{"compound": "Hg2Zn3SeTe4", "space_group": "R3m", "method": "Stillinger-Weber (force field)", "lowest optical phonon at the zone centre (negative if imaginary) [cm⁻¹]": 25.45}
{"compound": "NbNa3Se4", "space_group": "No. 217", "method": "PET-OMAD-S (machine-learned potential)", "lowest optical phonon at the zone centre (negative if imaginary) [cm⁻¹]": 67.84}
{"compound": "Al2Ag2Co", "space_group": "No. 160", "method": "MACE-MPA-0 (machine-learned potential)", "lowest optical phonon at the zone centre (negative if imaginary) [cm⁻¹]": 45.95}
{"compound": "Al2CuNiCo", "space_group": "No. 156", "method": "DFT (PBEsol)", "lowest optical phonon at the zone centre (negative if imaginary) [cm⁻¹]": 144.1}
{"compound": "Al3Ni2Ru3Ti2", "space_group": "No. 99", "method": "PET-OMat-S (machine-learned potential)", "lowest optical phonon at the zone centre (negative if imaginary) [cm⁻¹]": 72.62}
{"compound": "CaPtP", "space_group": "P213", "method": "DFT (PBEsol)", "lowest optical phonon at the zone centre (negative if imaginary) [cm⁻¹]": 68.12}
{"compound": "Ru2LaGeN", "space_group": "No. 63", "method": "DFT (PBEsol)", "lowest optical phonon at the zone centre (negative if imaginary) [cm⁻¹]": 107.5}
{"compound": "Hf2Pd2Au", "space_group": "Cmcm", "method": "DFT (PBEsol)", "lowest optical phonon at the zone centre (negative if imaginary) [cm⁻¹]": 51.97}
{"compound": "Ga2Zn3Ag2", "space_group": "No. 12", "method": "PET-OMat-S (machine-learned potential)", "remark": "doubtful: it relaxed to a cell whose proportions differ from the given one's by over 8%", "lowest optical phonon at the zone centre (negative if imaginary) [cm⁻¹]": 67.67}
{"compound": "WZr2Si2", "space_group": "No. 127", "method": "DFT (PBEsol)", "lowest optical phonon at the zone centre (negative if imaginary) [cm⁻¹]": 100.1}
{"compound": "LaTeO4F", "space_group": "No. 12", "method": "SevenNet-0 (machine-learned potential)", "lowest optical phonon at the zone centre (negative if imaginary) [cm⁻¹]": 47.22}
{"compound": "Al2Ga3N2P3", "space_group": "No. 8", "method": "DFT (PBEsol)", "lowest optical phonon at the zone centre (negative if imaginary) [cm⁻¹]": 91.87}